Cs3Rb3Au2Ge8 (Pmm2) was studied in r2SCAN (remark: doubtful: it includes the strain energy of another functional's geometry), where its mixing enthalpy with respect to Pmmn Rb3AuGe4 and Pmmn Cs3AuGe4 equals 5.786 meV per atom.